Computed values

Calculations on Sc3Al2N5 in C2/m with DFT-LDA (remark: doubtful: it includes the strain energy of another functional's geometry) yield a formation energy per atom of -2.2 eV/atom.

With GGA-PBEsol, we obtain for InN2Sc in Pmn21 a formation energy per atom of -0.8 eV/atom.

With LAK, we obtain for TaNb2CN2 in P3m1 a formation energy per atom of -0.9 eV/atom.

With MACE-MPA-0 (machine-learned potential), we obtain for C2Co3Mg2Ni3 in P-4m2 a formation energy per atom of -0.1 eV/atom.

Calculations on S3TeW2 in Imm2 with rev-vdW-DF2 (remark: doubtful: it includes the strain energy of another functional's geometry) yield a formation energy per atom of -0.7 eV/atom.

With PBE+D3, we obtain for InGaAs2 in P3m1 a formation energy per atom of -0.3 eV/atom.

Calculations on Pb3SeTe2 in P-3m1 with PET-OMat-S (machine-learned potential) yield a formation energy per atom of -0.5 eV/atom.

With DFT-LDA, we obtain for In2LaLuO6 in I-42m (remark: doubtful: it includes the strain energy of another functional's geometry) a formation energy per atom of -2.7 eV/atom.

With GGA-PBEsol, we obtain for BiI6Na2Rb in Fm-3m a formation energy per atom of -0.9 eV/atom.

With GGA-PBEsol, we obtain for HgMg3O6Zn2 in Cm a formation energy per atom of -1.9 eV/atom.

Calculations on BiCdSbSn in R3m with GGA-PBEsol (remark: doubtful: it includes the strain energy of another functional's geometry) yield a formation energy per atom of 0.1 eV/atom.

Calculations on Ta3W3C4 in P3m1 with GGA-PBEsol (remark: doubtful: it includes the strain energy of another functional's geometry) yield a formation energy per atom of -0.3 eV/atom.

With r2SCAN+rVV10, we obtain for C3Ge2PbSi4 in R3m (remark: doubtful: it includes the strain energy of another functional's geometry) a formation energy per atom of 0.1 eV/atom.

Calculations on GeSi6Sn in P1 (P1 atomic arrangement with 67% mixed pairs) with revTPSS (remark: doubtful: it includes the strain energy of another functional's geometry) yield a formation energy per atom of 0.1 eV/atom.

Calculations on AuNaTe4 in P2/c with GGA-PBEsol yield a formation energy per atom of -0.2 eV/atom.

With GGA-PBE, we obtain for Na6OSi in P-6m2 a formation energy per atom of -0.2 eV/atom.

With PET-OMat-S (machine-learned potential), we obtain for SeTeZn2 in R3m a formation energy per atom of -0.6 eV/atom.

Calculations on AuCuSn8 in C222 with WC yield a formation energy per atom of -0.1 eV/atom.

With LAK, we obtain for PbSi7C4Ge4 in P3m1 (remark: doubtful: it includes the strain energy of another functional's geometry) a formation energy per atom of 0.4 eV/atom.

Calculations on CMg2O6Si in R32 with SevenNet-l3i5+D3(BJ) (machine-learned potential) yield a formation energy per atom of -2.3 eV/atom.

With GGA-PBEsol, we obtain for K2HfMoO6 in P4/mmm a formation energy per atom of -2.5 eV/atom.

With GGA-PBEsol, we obtain for HfTa2C3 in P-3m1 a formation energy per atom of -0.8 eV/atom.

With GGA-PBEsol, we obtain for S5SbTa in I4mm a formation energy per atom of -0.2 eV/atom.

With optB88-vdW, we obtain for HfPtSe4 in P2/m (remark: doubtful: it includes the strain energy of another functional's geometry) a formation energy per atom of -0.8 eV/atom.